When orthorhombic SrZn2GaSn (Imm2, orthorhombic) is calculated with r2SCAN meta-GGA, the density of electronic states g(E) within roughly 0.2 eV on either side of the Fermi level is 0.217 states/eV per atom, the Voigt–Reuss–Hill shear modulus is 34.80 GPa, the Young's modulus E in the Hill approximation is 86.33 GPa, the Voigt-Reuss-Hill Poisson ratio ν_VRH is 0.240, the speed of sound (longitudinal, polycrystalline) is 4.070 km/s and the transverse acoustic velocity vT in polycrystalline form is 2.379 km/s. We ran DFT-LDA on trigonal Pt3SSe2Te3 (P3m1, trigonal) (+3% [1-100] uniaxial strain, lateral dimensions fixed) and found that its density of electronic states g(E) within roughly 0.2 eV on either side of the Fermi level is 0.352 states/eV per atom. We ran r2SCAN meta-GGA on AlBAsSb (R3m) (at 2 GPa) and found that its density of electronic states g(E) within roughly 0.2 eV on either side of the Fermi level is 0.281 states/eV per atom and its avg. Fermi velocity vF is 10.29 10⁵ m/s. We ran WC on hexagonal Sc2AsTe (P6_3/mmc, hexagonal) and found that its density of electronic states g(E) within roughly 0.2 eV on either side of the Fermi level is 0.543 states/eV per atom. When hexagonal Zr3RhAl3Sn2 (P-62m, hexagonal) is calculated with HSE06 hybrid DFT, the density of electronic states g(E) within roughly 0.2 eV on either side of the Fermi level is 0.721 states/eV per atom. We ran N12 on Ge3S4Te2 (P-3m1) and found that its density of electronic states g(E) within roughly 0.2 eV on either side of the Fermi level is 0.457 states/eV per atom. When HfGe2 (Cmcm) (-1.5% biaxial strain in the (001) plane) is calculated with HISS, the density of electronic states g(E) within roughly 0.2 eV on either side of the Fermi level is 0.248 states/eV per atom, the E_strained − E_unstrained is 5.668 meV/atom and the mean in-plane stress σ∥ (positive = tensile) is -3.442 GPa. We ran GGA-PBEsol on cubic HfZrMo2 (Fm-3m, cubic) (remark: doubtful: the average over energy may be far from the value at the Fermi level itself, and can even change the other way) and found that its density of electronic states g(E) within roughly 0.2 eV on either side of the Fermi level is 1.647 states/eV per atom. When In3N2As (P3m1) is calculated with WC, the density of electronic states g(E) within roughly 0.2 eV on either side of the Fermi level is 0.156 states/eV per atom. We ran r²SCAN+D3(BJ) on monoclinic ZrTiTe4 (C2/m, monoclinic) (+2.4% [100] uniaxial strain) and found that its density of electronic states g(E) within roughly 0.2 eV on either side of the Fermi level is 0.308 states/eV per atom, its E_strained − E_unstrained is 1.525 meV/atom and its uniaxial stress σ (positive in tension) is 0.620 GPa. When tetragonal Nb8Ag (I4/mmm, tetragonal) is calculated with vdW-DF2, the density of electronic states g(E) within roughly 0.2 eV on either side of the Fermi level is 1.090 states/eV per atom. When tetragonal Ca2Sn2AsP (P4mm, tetragonal) is calculated with DFT-LDA, the density of electronic states g(E) within roughly 0.2 eV on either side of the Fermi level is 0.240 states/eV per atom. We ran v2-sregTM on hexagonal PtCd5 (P-62m, hexagonal) (using the PtAg5 cell parameters) and found that its density of electronic states g(E) within roughly 0.2 eV on either side of the Fermi level is 0.262 states/eV per atom. We ran v2-sregTM on orthorhombic CoPdAgIn (Pmmm, orthorhombic) and found that its density of electronic states g(E) within roughly 0.2 eV on either side of the Fermi level is 0.416 states/eV per atom, its avg. Fermi velocity vF is 4.851 10⁵ m/s, its degree of spin polarisation around EF is -10.79 % and its maximum local spin moment is 1.719 Bohr magnetons. We ran HISS+SOC on WH (P63/mmc) (-3% biaxial strain in the (0001) plane) and found that its density of electronic states g(E) within roughly 0.2 eV on either side of the Fermi level is 0.251 states/eV per atom, its avg. Fermi velocity vF is 4.643 10⁵ m/s, its E_strained − E_unstrained is 34.10 meV/atom and its mean in-plane stress σ∥ (positive = tensile) is -22.43 GPa. We ran rSCAN on tetragonal LaZn2Al2 (P4/mmm, tetragonal) and found that its density of electronic states g(E) within roughly 0.2 eV on either side of the Fermi level is 0.251 states/eV per atom. When La2Cu2SbP (P-6m2) is calculated with HSE06 hybrid DFT, the density of electronic states g(E) within roughly 0.2 eV on either side of the Fermi level is 0.641 states/eV per atom. When hexagonal LuC8 (P6/mmm, hexagonal) is calculated with r²SCAN+rVV10, the density of electronic states g(E) within roughly 0.2 eV on either side of the Fermi level is 0.177 states/eV per atom. We ran DFT-LDA on Mn3N (P-6m2) and found that its density of electronic states g(E) within roughly 0.2 eV on either side of the Fermi level is 0.643 states/eV per atom and its avg. Fermi velocity vF is 3.495 10⁵ m/s. We ran OFR2 on tetragonal MoB (I4_1/amd, tetragonal) (biaxial ε∥ = -0.8%, (100) plane) and found that its density of electronic states g(E) within roughly 0.2 eV on either side of the Fermi level is 0.333 states/eV per atom, its E_strained − E_unstrained is 2.752 meV/atom and its mean in-plane stress σ∥ (positive = tensile) is -5.099 GPa. When orthorhombic Sc3As2S (Immm, orthorhombic) (biaxial ε∥ = -3%, (100) plane) is calculated with rSCAN (remark: doubtful: the average over energy may be far from the value at the Fermi level itself, and can even change the other way), the density of electronic states g(E) within roughly 0.2 eV on either side of the Fermi level is 0.284 states/eV per atom. When tetragonal RuCuIn (P4/nmm, tetragonal) is calculated with vdW-DF-cx, the density of electronic states g(E) within roughly 0.2 eV on either side of the Fermi level is 0.642 states/eV per atom. We ran HSE06 hybrid DFT on ScAgGa (P-6m2) and found that its density of electronic states g(E) within roughly 0.2 eV on either side of the Fermi level is 0.565 states/eV per atom, its avg. Fermi velocity vF is 5.037 10⁵ m/s, its Voigt–Reuss–Hill shear modulus is 51.32 GPa, its Young's modulus E in the Hill approximation is 129.3 GPa, its elastic modulus C11 is 187.1 GPa and its elastic modulus C12 is 63.73 GPa. We ran optB86b-vdW on In2Ga2N3As (Pmm2) (+3.6% biaxial strain in the (010) plane) and found that its density of electronic states g(E) within roughly 0.2 eV on either side of the Fermi level is 0.157 states/eV per atom.